First-principles data

crystal; space group; functional; frequency of the highest polar LO mode [cm^-1]
ordered CdTe₀.₂₅Se₀.₇₅; #215; r²SCAN and r²SCAN+rVV10; 198
BiMnO(AsO4); P-1; r²SCAN+U and HSE06; 870
CrSn₂F₆; #2; r²SCAN+U+rVV10 and HSE06; 557
BaCu₂O₃; #65; PBEsol+U; 647
CaB₂O₄(II); -; DFT-r2SCAN; 1454
Ba2NbF8; Cm; r²SCAN and HSE06; 609
Tl₃PO₄; #173; DFT-r2SCAN; 1027
CaSiO₃; #11; DFT-r2SCAN; 1119
BeSnAsP; I212121; DFT-r2SCAN; 560
epsilon-InSe; -; r²SCAN and r²SCAN+rVV10; 213
MnSnS₄; #10; r²SCAN+rVV10 and HSE06; 365
CrV₃O₉; #15; r²SCAN+U and HSE06; 1057
Cu₂MgSiS₄; #121; DFT-r2SCAN; 543
BiN₂F₃; #11; r²SCAN and r²SCAN+rVV10; 2405
β-K2Te2; P63/mmc; r²SCAN and r²SCAN+rVV10; 149
Lu₆Si₄O₁₇; #13; DFT-r2SCAN; 1063